Calculations on Ti3ZnSb2 (P-4m2) with DFT (r2SCAN) yield a mean atomic volume of 18.6 Å^3/atom.

Calculations on CsRbSr2F6 (Fm-3m) with DFT (r2SCAN) yield a calculated band gap of 6.83 eV.

With LAK, we obtain for SrCa5P4 (P-3m1) a calculated smallest direct band-gap energy E_g,dir of 2.57 eV.

Calculations on Cs2OsO5 (P63/mmc) with DFT (r2SCAN) yield a net magnetization of 0.00 μB/atom.

Calculations on CsCoTaTe4 (I-4) (double counting: following, kelvin: 600) with PBEsol+DMFT at 600 K, paramagnetic yield a paramagnetic bandgap E_g calculated with DMFT of 1.3 eV, a maximum persistent local magnetic moment along one axis in the paramagnetic state (DMFT) of 2.8 μ_B and a largest equal-time local moment along one axis in DMFT of 2.87 μ_B.

With DFT (r2SCAN), we obtain for Ir7Si (Fm-3m) a mean atomic volume of 14.0 Å^3/atom.

Calculations on Hf2Ti2Ag3 (I4/mmm) with DFT (r2SCAN) yield a formation enthalpy of -0.05 eV atom⁻¹.

Calculations on URuB4 (Cmmm) with DFT (r2SCAN) yield a net magnetization of 0.00 μB/atom.

With r2SCAN+U, we obtain for Sc3V2F15 (Pm) a formation enthalpy of -3.83 eV atom⁻¹.

With r2SCAN+rVV10, we obtain for FeBrF (Cmmm) a largest atom-resolved magnetic moment of 3.46 μ_B, a magnetic polarization J of 0.00 T and an energetic preference for ferromagnetism over the lowest-lying alternative ordering of -41 meV per magnetic atom.

With hybrid DFT (HSE06), we obtain for Na3GaH6 (Cc) a calculated band gap of 4.77 eV.

With DFT (r2SCAN), we obtain for Na5Ru2P2 (I4/mmm) a net magnetization of 0.00 μB/atom.

Calculations on CaNiCr2O6 (C2/c) with DFT-PBE yield a crystal density of 4.11 g/cm3, a decomposition energy (negative if stable) of 122 meV/atom and an E_coh of 5.26 eV atom⁻¹.

Calculations on AgAlS2 (P3m1) with r2SCAN+rVV10 yield a shear elastic modulus of 33 GPa and a Young's modulus of 89 GPa.

Calculations on LiMnVCl6 (P312) with r2SCAN+U+rVV10 (remark: the magnetic order is undecided) yield a net magnetization of 0.78 μB/atom.

With DFT (r2SCAN), we obtain for As8P8Te4 (P-1) (no spin) a mean atomic volume of 29.9 Å^3/atom.